Computed values

## amorphous In-Ga-Zn-O (In:Ga:Zn = 2:1:3), O atom (bonded to 2 Ga and 1 Zn; 3.07 Å from the defect) at an O vacancy holding one H (charge +1; as H on metal; the missing O was bonded to 2 In and 2 Zn; nearest metals Zn at 2.0 Å, In at 2.3 Å, In at 2.3 Å, Zn at 3.0 Å and Zn at 3.1 Å)
HSE06 on r2SCAN geometries results
remark: such values missed their lab check; a learned potential made the glass
NQCC C_Q for ¹⁷O: 5.44 MHz

## formation of Si(CH3)3 and NH3 from SiH(CH3)3 and NH2 via gas-phase abstraction
PBE0-D3(BJ)//ωB97X-D3(BJ) results
enthalpy change from reactants to products at 298 K: -59.9 kJ mol⁻¹

## θ-TaN(0001) with Ta as the outermost layer, clean, etch step CHF3(g) → CF (on 3 Ta) + F (on 1 Ta) + F (on 3 Ta) + H (on 1 Ta), where that H hasn't left its own atom, but only leans on the surface (CHF3 breaking its C-F bond), simulation cell with a 0.89 nm² cross-section parallel to the surface
r2SCAN+rVV10 results
remark: a structure isn't fully relaxed; the surface is metastable, as it has a lower form
r(F-C) at the TS, bond broken: 1.76 Å
minimum possible magnitude of the TS imaginary frequency: 391 cm⁻¹

## complex formation step C6H5N3 + [Ga(C6H5N3)(H2O)5]³⁺ ⇌ [Ga(C6H5N3)2(H2O)4]³⁺ + H2O in aqueous medium, ligand, in any protonation state: benzotriazole
PBE0-D3(BJ)/SMD//B3LYP-D4 with 12 explicit outer waters results
remark: the same calculation in ωB97M-V/SMD missed its lab check; the method's mean absolute error on like measurements is 3.3 log units
log₁₀ K_bind (25 °C): 1.4

## gaseous Co(CO)2(NO)(py), name: dicarbonyl(nitrosyl)(pyridine)cobalt
ωB97M-V//ωB97X-D3(BJ) results
remark: spin-contaminated
proportion of Co 3d character in the vertically ionised molecular orbital: 52 %
proportion of N 2p character in the vertically ionised molecular orbital: 21 %
proportion of O 2p character in the vertically ionised molecular orbital: 16 %
proportion of C 2p character in the vertically ionised molecular orbital: 6 %
root-mean-square radius of the orbital emptied on vertical ionisation: 1.6 Å

## short-circuited Ag(001)/PbTiO3(001)/Ag(001) capacitor with a tetragonal P4mm film, 16 cation planes with TiO2 bottom and PbO top terminal layers, strained fcc Ag electrodes fitted to the film, abrupt single-domain model, polarized toward the top interface after self-switching from the opposite polarity, planes numbered in the direction of P
r2SCAN+rVV10 results
remark: not checked against measurements; the electrode is strained by up to 5.0%
average Bader charge of the cations in cation plane 13: 2.30 e
average Bader charge of the cations in cation plane 14: 1.43 e
average Bader charge of the cations in cation plane 15: 2.30 e
average Bader charge of the cations in cation plane 16: 1.10 e

## a-In-Zn-O (cation ratio In:Zn = 1:3), In atom (with a share of the trapped electrons; neighbours O at 2.16, 2.21, 2.25 and 2.45 Å; nearest metal In at 2.89 Å; 2.93 Å from the defect) at interstitial H (charge -1; as a hydroxyl; nearest metals Zn at 2.4 Å, Zn at 2.9 Å, In at 2.9 Å, Zn at 2.9 Å and In at 3.0 Å)
HSE06 on r2SCAN geometries results
remark: such values missed their lab check, which had only other elements; a learned potential made the glass; it may ionize in a larger cell; metals trap two of the electrons, and in HSE06 such forms are almost never as stable as charge +1; includes a lasting rearrangement of the glass; the sign means little, as η is near 1
¹¹⁵In nuclear quadrupole coupling constant (C_Q): -146 MHz
asymmetry parameter η of the electric field gradient tensor: 0.94

## hydroxylated (-111) surface of monoclinic ZrO2 with 4.5 bridging OH groups per nm², surface O atom (bonded to H and Zr, and to In of the adsorbate; 0.4 Å above the adsorbate-free surface's top heavy atom) beside intact adsorbed InMe3, θ = 0.75 nm⁻²
r2SCAN+rVV10 results
remark: a bond of the surface opens
bond distance R(O–H): 0.96 Å
bond distance R(O–Zr): 2.12 Å
d(O–In_ads): 2.23 Å